DFT results

reaction Rh(acac)3(g) + 24 N2O(g) → Rh(s) + 15 CO2(g) + 21/2 H2(g) + 24 N2(g), acac: acetylacetonate
functional: RPBE//rev-vdW-DF2
remark: this method missed its lab check, putting depositions too far uphill
reaction energy from total electronic energies: -55.50 eV
free energy of reaction, ΔGr, at 200 °C and a partial pressure of 1 bar for each gas: -74.82 eV
free energy of reaction, ΔGr, at 300 °C and a partial pressure of 1 bar for each gas: -78.18 eV
free energy of reaction, ΔGr, at 400 °C and a partial pressure of 1 bar for each gas: -81.61 eV

the reaction Ru(CH3)Cp(CO)2(g) + 8 CH3CH(CH3)OH(g) → Ru(s) + 8 CH3C(CH2)OH(g) + 2 CO(g) + 6 CH4(g)
functional: r2SCAN+rVV10//rev-vdW-DF2
remark: this method missed its lab check, putting depositions too far uphill
reaction energy from total electronic energies: 5.13 eV
free energy of reaction, ΔGr, at 200 °C and a partial pressure of 1 bar for each gas: -0.56 eV
free energy of reaction, ΔGr, at 300 °C and a partial pressure of 1 bar for each gas: -1.59 eV
free energy of reaction, ΔGr, at 400 °C and a partial pressure of 1 bar for each gas: -2.62 eV

reaction 3 RhCp(CO)2(g) + 8 SiH3Cl(g) → Rh3Si4(s) + 3 CpH(g) + 4 SiCl2(g) + 6 CO(g) + 21/2 H2(g)
functional: r2SCAN+rVV10//rev-vdW-DF2
remark: this method missed its lab check, putting depositions too far uphill
reaction energy from total electronic energies: 5.16 eV
free energy of reaction, ΔGr, at 200 °C and a partial pressure of 1 bar for each gas: -2.97 eV
free energy of reaction, ΔGr, at 300 °C and a partial pressure of 1 bar for each gas: -4.51 eV
free energy of reaction, ΔGr, at 400 °C and a partial pressure of 1 bar for each gas: -6.06 eV

molybdenum film growth reaction Mo(C₆H₆)₂(g) + 3 (CH₃)₃CNH₂(g) → Mo(s) + 3 CH₃CN(g) + 9 C₂H₄(g)
functional: optB88-vdW//rev-vdW-DF2
remark: this method missed its lab check, putting depositions too far uphill
reaction energy from total electronic energies: 8.78 eV
free energy of reaction, ΔGr, at 200 °C and a partial pressure of 1 bar for each gas: 1.25 eV
free energy of reaction, ΔGr, at 300 °C and a partial pressure of 1 bar for each gas: -0.14 eV
free energy of reaction, ΔGr, at 400 °C and a partial pressure of 1 bar for each gas: -1.51 eV

reaction IrH(PF3)4(g) + CH3OH(g) + 7/4 O2(g) → Ir(s) + 4 PF3(g) + CO2(g) + 5/2 H2O(g)
functional: r2SCAN+rVV10//rev-vdW-DF2
remark: this method missed its lab check, putting depositions too far uphill
reaction energy from total electronic energies: -4.61 eV
free energy of reaction, ΔGr, at 200 °C and a partial pressure of 1 bar for each gas: -7.51 eV
free energy of reaction, ΔGr, at 300 °C and a partial pressure of 1 bar for each gas: -8.08 eV
free energy of reaction, ΔGr, at 400 °C and a partial pressure of 1 bar for each gas: -8.64 eV

reaction 2 Ru(dmbd)(CO)3(g) + 9 SiH2Cl2(g) → Ru2Si3(s) + 6 SiHCl3(g) + 4 CH3CCH(g) + 6 CO(g) + 8 H2(g), dmbd: 2,3-dimethylbutadiene
functional: RPBE//rev-vdW-DF2
remark: this method missed its lab check, putting depositions too far uphill
reaction energy from total electronic energies: 8.78 eV
free energy of reaction, ΔGr, at 200 °C and a partial pressure of 1 bar for each gas: -0.76 eV
free energy of reaction, ΔGr, at 300 °C and a partial pressure of 1 bar for each gas: -2.48 eV
free energy of reaction, ΔGr, at 400 °C and a partial pressure of 1 bar for each gas: -4.20 eV

reaction 3 Al(CH3CH(CH2)CH3)3(g) + Cu(P(CH3)3)Cp(g) → CuAl2(s) + Al(CH3CH(CH2)CH3)2Cp(g) + 7 CH3C(CH2)CH3(g) + P(CH3)3(g) + 7/2 H2(g)
functional: r2SCAN+rVV10//rev-vdW-DF2
remark: this method missed its lab check, putting depositions too far uphill
reaction energy from total electronic energies: 4.32 eV
free energy of reaction, ΔGr, at 200 °C and a partial pressure of 1 bar for each gas: -2.61 eV
free energy of reaction, ΔGr, at 300 °C and a partial pressure of 1 bar for each gas: -3.83 eV
free energy of reaction, ΔGr, at 400 °C and a partial pressure of 1 bar for each gas: -5.06 eV